crystal	system	functional	remark	result
interstitial hydrogen near the interface between GeO$_{2}$ and Ge(001)	2.5 Å into Ge from interface 2, 1 O bond(s) at q = +1, 1 Ge bond(s) at q = -1	HSE06	one site in one model; a metastable level; includes a wider rearrangement of the stack; this method missed its lab check	transition level above valence band of Ge (0/-1) 0.14 eV; transition level below conduction band of Ge (0/-1) 0.52 eV; transition level above valence band of amorphous GeO2 (0/-1) 3.32 eV; transition level below conduction band of amorphous GeO2 (0/-1) 1.86 eV
O vacancy complexed with added hydrogen near the interface of a HfO$_{2}$ film with its Ge(001) substrate	a-HfO$_{2}$, 0.4 Å from interface 1 = upper Ge(001) surface in contact with HfO$_{2}$	HISS	one site in one model; the passivant doesn't stay bonded at the defect; includes a wider rearrangement of the stack; the same calculation in HSE06 missed its lab check	transition level above valence band of Ge (+3/+1) 0.25 eV
V_O near the Al$_{2}$O$_{3}$/Ge(001) interface	0.6 Å on the Al$_{2}$O$_{3}$ side of interface 2, the lower Ge(001)/Al$_{2}$O$_{3}$ interface, site bonded to 1 Al, 2 Ge	TASK	one site in one model; a metastable level in HSE06; includes a wider rearrangement of the stack; not converged with the cell's size; the same calculation in HSE06 missed its lab check	transition level above valence band of Ge (-1/-2) 0.07 eV
interstitial H near the interface of pseudomorphic Ge on Si(001)	7.3 Å into Ge, measured from interface 1, 2 Ge bonds (q = +1), 1 Ge bonds (q = -1)	HSE06	one site in one model; a metastable level; a charge may be bound only by the small cell; this method missed its lab check	transition level above valence band of Ge (+1/0) 0.25 eV; transition level below conduction band of Ge (+1/0) 0.20 eV; transition level above valence band of Si (+1/0) 1.21 eV; transition level below conduction band of Si (+1/0) -0.08 eV